Calculated properties

* La2Lu2Co2Sn5 (Cm): BLYP (remark: doubtful: it includes the strain energy of another functional's geometry) formation energy referenced to the C2/m phases of Lu4Co2Sn5 and La4Co2Sn5 19.71 meV atom⁻¹